First-principles data

At the SevenNet-0 (machine-learned potential) level, Fe2Co7Ni3 (Cm) shows an average volume per atom of 11.0 A^3/atom. At the DFT (LDA) level, C10H10Br6IN2P (C2/m) (at 2 GPa) shows an average volume per atom of 13.0 A^3/atom.